## Rb₂Li₂AsBr (R3m)
HSEsol results
calculated smallest direct gap: 0.934 eV

## BaSrFe₄Se₆ (Amm2), spins alternating (100) planes
DFT-PBE results
density of states within about 0.4 eV of the Fermi level: 0.625 states/eV per atom
largest spin moment on one atom: 2.447 μB
energy relative to the ferromagnetic start: -142.6 meV per Fe atom

## AsSbNP (P3m1)
PBE+D3(BJ) results
energy of formation: 0.63 eV/atom

## WTiSe₂Te₂ (P6̄m2)
DFT (LDA) results
remark: doubtful: it includes the strain energy of another functional's geometry
energy of formation: -0.53 eV/atom

## NbWC (P3m1)
DFT-PBEsol results
density of states within about 0.2 eV of the Fermi level: 0.364 states/eV per atom
mean Fermi velocity: 6.230 10⁵ m/s

## ε-diindium trisulfide, +2% biaxial strain in the (10-10) plane
rev-vdW-DF2 results
energy relative to the unstrained cell: 5.619 meV/atom
mean in-plane stress, positive in tension: 1.929 GPa

## MoReS₃Te (P3m1)
DFT-PBE results
remark: doubtful: it includes the strain energy of another functional's geometry
energy of formation: -0.39 eV/atom

## FeSi-type chromium monosilicide, +3% biaxial strain in the (001) plane
DFT-PBEsol results
density of states within about 0.2 eV of the Fermi level: 1.147 states/eV per atom
energy relative to the unstrained cell: 27.66 meV/atom
mean in-plane stress, positive in tension: 11.81 GPa

## GdOs2AlC (Cmcm)
PBE+U results
lattice constant a: 4.035 Å
lattice constant b: 11.09 Å
lattice constant c: 7.252 Å

## SrMgS2 (R-3m)
DFT-r2SCAN results
calculated smallest direct gap: 3.978 eV

## GeSb2S4, sheet
DFT (LDA) results
remark: doubtful
electron affinity: 5.14 eV

## Sr₂CdAlBi₄ (I4̄m2), -4.5% biaxial strain in the (001) plane, other dimensions held
PBE+D4 results
density of states within about 0.2 eV of the Fermi level: 0.289 states/eV per atom